compound & symmetry & case & functional & remark & result & experimental value \\
\hline
WTiSe2Te2 & P-6m2 & +1% biaxial strain in the (0001) plane & rev-vdW-DF2 & - & energy relative to the unstrained cell 2.131 meV/atom; mean in-plane stress, positive in tension 1.472 GPa & - \\
lanthana & No. 164 & under biaxial strain of +1.2% in the (10-10) plane & r2SCAN+D4 & - & energy relative to the unstrained cell 1.726 meV/atom; mean in-plane stress, positive in tension 1.388 GPa & - \\
Sr2ZrTiO6 & P4/mmm & - & TPSS & - & formation energy -3.27 eV per atom & - \\
InGa2Al2P5 & No. 160 & - & DFT-PBEsol & - & density 3.619 g/cm³; mean distance to the nearest neighbour 2.373 Å; lattice constant a 3.913 Å; lattice constant c 48.07 Å; mean distance from the P site to its 4 nearest neighbours 2.400 Å & - \\
YInN2 & No. 156 & - & MACE-MPA-0 (machine-learned potential) & - & bulk modulus 148 GPa & - \\
SnGeCO & No. 160 & - & SevenNet-0 (machine-learned potential) & - & formation energy 0.01 eV per atom & - \\
ZrN & P63/mmc & - & DFT (LDA) & - & density of states within about 0.2 eV of the Fermi level 0.275 states/eV per atom; mean Fermi velocity 4.607 10⁵ m/s & - \\
Au & Im-3m & - & DFT-PBE & - & density 18.13 g/cm³; mean distance to the nearest neighbour 2.861 Å; lattice constant a 3.304 Å; mean distance from the Au site to its 8 nearest neighbours 2.861 Å & Au (Fm-3m): density = 19.32 g/cm³ (cast) \\
FeIrMn2 & No. 225 & - & MS2 & - & net magnetic moment 1.76 μB per atom & - \\
TiSiC2 & No. 156 & - & hybrid DFT (HSE06) & - & calculated band gap 1.86 eV & - \\
SrMnPt & No. 74 & - & SevenNet-0 (machine-learned potential) & not the ground state & volume 21.3 Å³ per atom & - \\
InGa2AlP4 & No. 115 & uniaxial [001] strain of +4.5%, laterally clamped & GFN1-xTB (tight binding) & - & energy relative to the unstrained cell 14.39 meV/atom; uniaxial stress, positive in tension 4.378 GPa & - \\
Sb2Al3P4As & No. 160 & - & MACE-MPA-0 (machine-learned potential) & - & formation energy -0.19 eV per atom & - \\
CuBiS2 & P3m1 & at 6 GPa & DFT-PBEsol & - & change in volume -8.102 % & - \\
HfSi5N8 & No. 82 & - & DFT-PBEsol & - & mean electron effective mass 0.82 electron masses & - \\
Se3MoO12 & No. 99 & - & DFT-PBE & - & density of states within about 0.4 eV of the Fermi level 0.312 states/eV per atom & - \\